At the LAK on r2SCAN geometries level, a Ga atom (neighbours O at 1.87, 1.92, 1.98, 1.99 and 2.06 Å; nearest metal In at 3.00 Å; 4.92 Å from the defect) at an O vacancy (charge +1; the missing O was bonded to 1 In, 1 Ga and 2 Zn; nearest metals Ga at 1.8 Å, In at 2.1 Å, Zn at 2.3 Å, Zn at 2.5 Å and In at 3.6 Å) in a-InGaZnO4 obtained at a quenching rate of 270 K ps⁻¹ (remark: a learned potential made the glass; this form is never the stable one in HSE06) shows a l = 0 component of the spin population in the atom's PAW augmentation sphere of 0.004 electrons, a p-orbital spin population in the atom's PAW sphere of 0.004 electrons and a l = 2 spin population in the atom's PAW augmentation sphere of 0.001 electrons.